Simulation summary

| crystal | space group | method | modulus of elasticity in shear [GPa] | Young modulus [GPa] |
|---|---|---|---|---|
| CaCu3O4 | Pm-3n | r2SCAN | 71 | 186 |
| MnIrGa2 | I4/mmm | PBEsol | 61 | 165 |
| CoMn2WO6 | P-1 | r2SCAN+U | 47 | 127 |
| Cs4CNBr3 | Aem2 | r2SCAN | 7 | 19 |
| BaMnO2 (barium manganese oxide) | P3_121 | r2SCAN+U | 32 | 85 |
| Zr7Ir2B10 (zirconium iridium boride) | Cmmm | r2SCAN | 179 | 427 |
| NiAl2O4 (nickel aluminate) | R-3m | r2SCAN+U+rVV10 | 32 | 85 |
| NaTiC2N4 | R-3m | r2SCAN | 29 | 78 |